DFT results

We ran r2SCAN+rVV10 on K4Li3As7Te7O42 (P312) and found that its modulus of elasticity in shear is 40 GPa and its tensile modulus is 102 GPa.

We ran r2SCAN on W2CoNiSi2 (Cmcm) and found that its modulus of elasticity in shear is 173.2 GPa and its tensile modulus is 435 GPa.